Task: estimate the DFT-r2SCAN result for the point defect P_O in m-hafnium oxide (O site with Hf coordination number 3 and average bond distance 2.08 Å, supercell moment 0 μB for charge +5, 1 μB for charge +4, metastable atomic arrangement for charge +4) (remark: it has rearranged away from the named sites; one charge is never the lowest (negative U); such values missed their lab check).
Answer: Franck–Condon relaxation energy in charge state +5 after a vertical transition from charge state +4 2.23 eV, SHR in charge state +5, from the geometry of charge state +4 43, effective phonon energy at charge +5, +5/+4 configuration coordinate 49 meV, Franck–Condon relaxation energy in charge state +4 after a vertical transition from charge state +5 1.33 eV, SHR in charge state +4, from the geometry of charge state +5 45 and effective phonon energy at charge +4, +5/+4 configuration coordinate 25 meV

Task: estimate the DFT-r2SCAN result for Ga on Si's site next to interstitial C in diamond cubic Si [Fd-3m] (net spin 1 μB at charge 0 and 0 μB at charge -1, in a metastable form at charge -1) (remark: such values missed their lab check).
Answer: Franck–Condon relaxation energy in charge state 0 after a vertical transition from charge state -1 0.06 eV, SHR in charge state 0, from the geometry of charge state -1 1.8, effective phonon energy at charge 0, 0/-1 configuration coordinate 33 meV, Franck–Condon relaxation energy in charge state -1 after a vertical transition from charge state 0 0.06 eV, SHR in charge state -1, from the geometry of charge state 0 1.7 and effective phonon energy at charge -1, 0/-1 configuration coordinate 33 meV

Task: estimate the r2SCAN+rVV10 with HSE06 band edges result for the point defect P_S in CdI2-type hafnium disulfide (remark: unreliable, as a larger cell changes the relaxation energy greatly; this method missed its lab check on levels).
Answer: relaxation energy for electron capture in charge state 0 0.50 eV and ⟨ħω⟩ (e⁻ capture, initial q = 0) 25 meV

Task: estimate the DD-r2SCAN result for the point defect Feᵢ in alpha-quartz silica (spin magnetic moments of 3 and 4 μB in charge states +1 and 0, respectively, metastable in charge state +1) (remark: from an extrapolated curve; such values missed their lab check).
Answer: Franck–Condon relaxation energy in charge state 0 after a vertical transition from charge state +1 2.68 eV

Task: estimate the DFT-HSE06 result for the point defect Coᵢ in hexagonal gallium nitride (total magnetic moment 3 μB for q = +2 and 2 μB for q = +1) (remark: such values missed their lab check).
Answer: Franck–Condon relaxation energy in charge state +2 after a vertical transition from charge state +1 0.61 eV, SHR in charge state +2, from the geometry of charge state +1 12, effective phonon energy at charge +2, +2/+1 configuration coordinate 43 meV, Franck–Condon relaxation energy in charge state +1 after a vertical transition from charge state +2 0.61 eV, SHR in charge state +1, from the geometry of charge state +2 12 and effective phonon energy at charge +1, +2/+1 configuration coordinate 43 meV

Q: What does DD-r2SCAN give for the point defect Auᵢ in 4H-silicon carbide [P6₃mc] (spin magnetic moments of 1 and 0 μB in charge states +2 and +1, respectively, metastable in charge state +1) (remark: such values missed their lab check)?
A: The Franck–Condon relaxation energy in charge state +2 after a vertical transition from charge state +1 is 0.32 eV, the SHR in charge state +2, from the geometry of charge state +1 is 8.0, the effective phonon energy at charge +2, +2/+1 configuration coordinate is 32 meV, the Franck–Condon relaxation energy in charge state +1 after a vertical transition from charge state +2 is 0.33 eV, the SHR in charge state +1, from the geometry of charge state +2 is 8.1 and the effective phonon energy at charge +1, +2/+1 configuration coordinate is 32 meV.

Q: What does DFT-HSE06 give for the Vac_Ge–Ga_Ge complex in α-germanium (total magnetic moment 0 μB for q = -1 and 1 μB for q = -2) (remark: the spin is unsure; depends on the cell's size; such values missed their lab check)?
A: The Franck–Condon relaxation energy in charge state -1 after a vertical transition from charge state -2 is 0.03 eV, the SHR in charge state -1, from the geometry of charge state -2 is 4.3, the effective phonon energy at charge -1, -1/-2 configuration coordinate is 7 meV, the Franck–Condon relaxation energy in charge state -2 after a vertical transition from charge state -1 is 0.05 eV, the SHR in charge state -2, from the geometry of charge state -1 is 6.9 and the effective phonon energy at charge -2, -1/-2 configuration coordinate is 8 meV.

Q: What does DFT-r2SCAN give for the point defect P_O in alpha-alumina [R-3c] (total magnetic moment 1 μB for q = 0 and 0 μB for q = -1) (remark: such values missed their lab check)?
A: The Franck–Condon relaxation energy in charge state 0 after a vertical transition from charge state -1 is 1.14 eV, the SHR in charge state 0, from the geometry of charge state -1 is 15, the effective phonon energy at charge 0, 0/-1 configuration coordinate is 65 meV, the Franck–Condon relaxation energy in charge state -1 after a vertical transition from charge state 0 is 1.17 eV, the SHR in charge state -1, from the geometry of charge state 0 is 15 and the effective phonon energy at charge -1, 0/-1 configuration coordinate is 67 meV.

Task: estimate the DD-r2SCAN result for the Hᵢ–Sn_Ga complex in IGZO [P2/m] (cation-ordered structure, total magnetic moment 1 μB for q = +1 and 0 μB for q = 0, metastable configuration at q = 0) (remark: one charge is never the lowest (negative U); the pair isn't bound at some charges; from an extrapolated curve; such values missed their lab check).
Answer: Franck–Condon relaxation energy in charge state 0 after a vertical transition from charge state +1 1.26 eV

Q: What does DFT-HSE06 give for the point defect Fᵢ in monoclinic zirconia [P2₁/c] (spin magnetic moments of 1 and 0 μB in charge states 0 and -1, respectively, metastable in charge state -1) (remark: such values missed their lab check)?
A: The Franck–Condon relaxation energy in charge state 0 after a vertical transition from charge state -1 is 1.53 eV, the SHR in charge state 0, from the geometry of charge state -1 is 44, the effective phonon energy at charge 0, 0/-1 configuration coordinate is 31 meV, the Franck–Condon relaxation energy in charge state -1 after a vertical transition from charge state 0 is 1.86 eV, the SHR in charge state -1, from the geometry of charge state 0 is 49 and the effective phonon energy at charge -1, 0/-1 configuration coordinate is 35 meV.

Q: What does HISS give for the point defect Cd_Si in beta-silicon nitride (total magnetic moment 1 μB for q = +1 and 2 μB for q = 0) (remark: the spin is unsure; a lower electronic state was found; such values missed their lab check)?
A: The Franck–Condon relaxation energy in charge state +1 after a vertical transition from charge state 0 is 0.83 eV and the Franck–Condon relaxation energy in charge state 0 after a vertical transition from charge state +1 is 4.45 eV.

Task: estimate the HISS result for the point defect Cr_In in bixbyite indium oxide [Ia-3] (In site with O coordination number 6 and average bond distance 2.19 Å, supercell moment 2 μB for charge +1, 3 μB for charge 0, metastable atomic arrangement for charge 0) (remark: such values missed their lab check).
Answer: Franck–Condon relaxation energy in charge state +1 after a vertical transition from charge state 0 1.14 eV, SHR in charge state +1, from the geometry of charge state 0 22, effective phonon energy at charge +1, +1/0 configuration coordinate 48 meV, Franck–Condon relaxation energy in charge state 0 after a vertical transition from charge state +1 1.28 eV, SHR in charge state 0, from the geometry of charge state +1 27 and effective phonon energy at charge 0, +1/0 configuration coordinate 45 meV

Task: estimate the HISS result for the point defect Pt_Ga in CuAu-I ordered In₀.₅Ga₀.₅As (total magnetic moment 0 μB for q = +1 and 1 μB for q = 0) (remark: the spin is unsure; such values missed their lab check).
Answer: Franck–Condon relaxation energy in charge state +1 after a vertical transition from charge state 0 0.09 eV, SHR in charge state +1, from the geometry of charge state 0 6.1, effective phonon energy at charge +1, +1/0 configuration coordinate 13 meV, Franck–Condon relaxation energy in charge state 0 after a vertical transition from charge state +1 0.10 eV, SHR in charge state 0, from the geometry of charge state +1 6.5 and effective phonon energy at charge 0, +1/0 configuration coordinate 14 meV

Q: What does DFT-HSE06 give for the point defect Rh_Zn in wurtzite zinc oxide (total magnetic moment 1 μB for q = +2 and 2 μB for q = +1) (remark: such values missed their lab check)?
A: The Franck–Condon relaxation energy in charge state +2 after a vertical transition from charge state +1 is 0.94 eV, the SHR in charge state +2, from the geometry of charge state +1 is 25, the effective phonon energy at charge +2, +2/+1 configuration coordinate is 33 meV, the Franck–Condon relaxation energy in charge state +1 after a vertical transition from charge state +2 is 1.05 eV, the SHR in charge state +1, from the geometry of charge state +2 is 28 and the effective phonon energy at charge +1, +2/+1 configuration coordinate is 33 meV.

Task: estimate the r2SCAN+rVV10 with HSE06 band edges result for C on Bi's site in rhombohedral Bi2Te3 [R-3m] (remark: unreliable, as a larger cell changes the relaxation energy greatly; this method missed its lab check on levels).
Answer: relaxation energy E_rel (hole capture, initial charge -1) 0.22 eV and avg. phonon energy (h⁺ capture at q = -1) 25 meV

Task: estimate the DD-r2SCAN result for the point defect Fe_C in cubic diamond (carbon) (total magnetic moment 0 μB for q = 0 and 1 μB for q = -1) (remark: such values missed their lab check).
Answer: Franck–Condon relaxation energy in charge state 0 after a vertical transition from charge state -1 0.24 eV, SHR in charge state 0, from the geometry of charge state -1 4.5, effective phonon energy at charge 0, 0/-1 configuration coordinate 54 meV, Franck–Condon relaxation energy in charge state -1 after a vertical transition from charge state 0 0.26 eV, SHR in charge state -1, from the geometry of charge state 0 4.6 and effective phonon energy at charge -1, 0/-1 configuration coordinate 55 meV